{"formula": "ZrSnS4", "sg": "P2/m", "xc": "PBE+D3(BJ)", "formation energy [eV per atom]": -1.03}
{"formula": "hexagonal Na₃P", "xc": "PBEsol", "formation energy [eV per atom]": -0.34, "lab value": "formation enthalpy = -0.347 eV/atom (Na3As type)"}
{"formula": "Ba2TiSnO6", "sg": "Fm-3m", "xc": "MS2", "formation energy [eV per atom]": -2.91}
{"formula": "NiCoSi₂", "sg": "Pmc2₁, no. 26", "xc": "PBEsol", "formation energy [eV per atom]": -0.63}
{"formula": "GaTlAu", "sg": "Imma, no. 74", "xc": "PBEsol", "remark": "doubtful: it includes the strain energy of another functional's geometry", "formation energy [eV per atom]": -0.03}
{"formula": "ordered Sn₁.₅Ge₁.₅C", "sg": "R3m, no. 160", "xc": "r²SCAN", "remark": "doubtful: it includes the strain energy of another functional's geometry", "formation energy [eV per atom]": 0.69}
{"formula": "Zn₂Cd₃MgS₆", "sg": "C2, no. 5", "xc": "r²SCAN", "remark": "doubtful: it includes the strain energy of another functional's geometry", "formation energy [eV per atom]": -0.98}
{"formula": "Pt2SSe3", "sg": "P2/m", "xc": "PBE+D3(BJ)", "formation energy [eV per atom]": -0.39}
{"formula": "NiCoB", "sg": "Fmmm, no. 69", "xc": "PBEsol", "formation energy [eV per atom]": -0.32}
{"formula": "PdPtGe₂", "sg": "Pmn2₁, no. 31", "xc": "PBEsol", "formation energy [eV per atom]": -0.52}
{"formula": "Cu4In3AlO8", "sg": "P2/m", "xc": "r²SCAN", "formation energy [eV per atom]": -1.54}
{"formula": "coesite (SiO₂)", "sg": "C2/c, no. 15", "xc": "MACE-MPA-0 (machine-learned potential)", "formation energy [eV per atom]": -2.94, "lab value": "formation enthalpy = -905.47 kJ/mol (coesite, 298 K)"}
{"formula": "W₄Nb", "sg": "I4/mmm, no. 139", "xc": "PET-OMAD-S (machine-learned potential)", "formation energy [eV per atom]": -0.03}
{"formula": "ordered Hf₀.₅Ti₀.₅Si", "sg": "P2₁/m, no. 11", "xc": "PBEsol", "remark": "doubtful: it includes the strain energy of another functional's geometry", "formation energy [eV per atom]": -0.85}
{"formula": "Ir₃Cu", "sg": "Pm3̄m, no. 221", "xc": "PET-OMat-S (machine-learned potential)", "formation energy [eV per atom]": 0.23}
{"formula": "TiBr₂Cl₂", "sg": "P2, no. 3", "xc": "PET-MAD-S 1.6+D3(BJ) (machine-learned potential)", "formation energy [eV per atom]": -1.72}
{"formula": "Ni₂FeO₄", "sg": "Fd3̄m, no. 227", "xc": "PBEsol", "remark": "doubtful: it includes the strain energy of another functional's geometry", "formation energy [eV per atom]": -1.04}
{"formula": "Al₄Co₃", "sg": "C2/m, no. 12", "xc": "PBE", "remark": "doubtful: it includes the strain energy of another functional's geometry", "formation energy [eV per atom]": -0.19}
{"formula": "ordered Hf₀.₅Ti₀.₅Si₂", "sg": "C2/m, no. 12", "xc": "r²SCAN", "remark": "doubtful: it includes the strain energy of another functional's geometry", "formation energy [eV per atom]": -0.54}
{"formula": "ordered Hf₀.₇₅Zr₀.₁₂₅Ti₀.₁₂₅O₂", "sg": "Amm2, no. 38", "xc": "PBE", "remark": "doubtful: it includes the strain energy of another functional's geometry", "formation energy [eV per atom]": -3.34}
{"formula": "HfS₂", "sg": "P6₃mc, no. 186", "case": "two-dimensional (2D) nanosheet, 1 layer", "xc": "PBE", "remark": "doubtful: it includes the strain energy of another functional's geometry", "formation energy [eV per atom]": -1.65}
{"formula": "ordered Ta₀.₅Nb₀.₅N", "sg": "P6̄m2, no. 187", "xc": "PBE", "formation energy [eV per atom]": -1.11}
{"formula": "ordered Ba₀.₅Ca₀.₅FCl", "sg": "Imma, no. 74", "xc": "WC", "formation energy [eV per atom]": -3.39}
{"formula": "ordered Ga₀.₆Al₀.₄P₀.₂Sb₀.₂As₀.₆", "sg": "Cm, no. 8", "xc": "PBE+D3", "remark": "doubtful: it includes the strain energy of another functional's geometry", "formation energy [eV per atom]": -0.35}
{"formula": "Al₆NiCoRu₄", "sg": "Cmmm, no. 65", "xc": "PBEsol", "formation energy [eV per atom]": -0.66}
{"formula": "ordered AlP₀.₅Sb₀.₅", "sg": "Cm, no. 8", "xc": "PBE", "formation energy [eV per atom]": -0.35}
{"formula": "NiRuSi₂", "sg": "P2₁, no. 4", "xc": "MACE-MPA-0 (machine-learned potential)", "formation energy [eV per atom]": -0.57}
{"formula": "ordered Sn₀.₅Ge₀.₅O₂", "sg": "Cmmm, no. 65", "xc": "SCAN", "remark": "doubtful: it includes the strain energy of another functional's geometry", "formation energy [eV per atom]": -1.83}
{"formula": "TiN", "xc": "BLYP", "remark": "doubtful: it includes the strain energy of another functional's geometry", "formation energy [eV per atom]": -1.63, "lab value": "formation enthalpy = -334.4 kJ/mol (298 K)"}
{"formula": "Ru₃Al₂Sc", "sg": "P3̄m1, no. 164", "xc": "LAK", "remark": "doubtful: it includes the strain energy of another functional's geometry", "formation energy [eV per atom]": -0.69}
{"formula": "ScSb3Te6", "case": "sheet", "xc": "PET-OMAD-S (machine-learned potential)", "formation energy [eV per atom]": -0.37}
{"formula": "ordered Hf₀.₅Zr₀.₅N", "sg": "P6̄m2, no. 187", "xc": "PBEsol", "formation energy [eV per atom]": -1.94}